First-principles data

Rb2TcI4Cl2 (C2/m) | r2SCAN+rVV10 | mean Rb Bader volume 28.7 Å³ | mean Tc Bader volume 14.7 Å³ | mean I Bader volume 45.8 Å³ | mean Cl Bader volume 31.4 Å³
nickel(II) chromite (NiCr2O4) (Ima2) | r2SCAN+U | mean Ni Bader volume 10.9 Å³ | mean Cr Bader volume 7.6 Å³ | mean O Bader volume 11.5 Å³
LaInSb2 (P4/mmm) | r2SCAN+rVV10 | mean La Bader volume 22.5 Å³ | mean In Bader volume 24.9 Å³ | mean Sb Bader volume 31.5 Å³
LiTaO3 (P213) | r2SCAN meta-GGA | mean Li Bader volume 3.1 Å³ | mean Ta Bader volume 9.2 Å³ | mean O Bader volume 13.7 Å³
PuVF6 (C2/m) | r2SCAN+U | mean Pu Bader volume 19.6 Å³ | mean V Bader volume 7.8 Å³ | mean F Bader volume 16.8 Å³
La6AsP5 (C2/m) | r2SCAN+rVV10 | mean La Bader volume 22.5 Å³ | mean As Bader volume 34.8 Å³ | mean P Bader volume 33.2 Å³
CaLa2YIr (P4/mmm) | r2SCAN meta-GGA | mean Ca Bader volume 28.3 Å³ | mean La Bader volume 36.3 Å³ | mean Y Bader volume 36.8 Å³ | mean Ir Bader volume 43.4 Å³
Mo3S4 (P-1) | r2SCAN meta-GGA | mean Mo Bader volume 13.1 Å³ | mean S Bader volume 18.7 Å³
Y2FeCo3 (P6_3/mmc) | r2SCAN meta-GGA | mean Y Bader volume 14.8 Å³ | mean Fe Bader volume 15.8 Å³ | mean Co Bader volume 16.8 Å³
Sr3PdAu3 (C2/m) | r2SCAN meta-GGA | mean Sr Bader volume 20.4 Å³ | mean Pd Bader volume 26.9 Å³ | mean Au Bader volume 34.9 Å³
La2Y2In3 (Cmmm) | r2SCAN meta-GGA | mean La Bader volume 34.2 Å³ | mean Y Bader volume 18.8 Å³ | mean In Bader volume 34.3 Å³
Y2NiGa (P21/m) | r2SCAN meta-GGA | mean Y Bader volume 17.4 Å³ | mean Ni Bader volume 24.9 Å³ | mean Ga Bader volume 27.8 Å³
TaRhTe4 (Pmn21) | r2SCAN+rVV10 | mean Rh Bader volume 17.1 Å³ | mean Ta Bader volume 15.1 Å³ | mean Te Bader volume 31.8 Å³
Mo2NiP3 (C2/m) | r2SCAN meta-GGA | mean Mo Bader volume 13.3 Å³ | mean Ni Bader volume 10.2 Å³ | mean P Bader volume 15.8 Å³
Mg30CoVO32 (P4/mmm) | r2SCAN+U | mean Mg Bader volume 4.5 Å³ | mean Co Bader volume 8.9 Å³ | mean V Bader volume 9.4 Å³ | mean O Bader volume 13.9 Å³
La4NiGa (C2/c) | r2SCAN meta-GGA | mean La Bader volume 29.9 Å³ | mean Ni Bader volume 22.6 Å³ | mean Ga Bader volume 34.0 Å³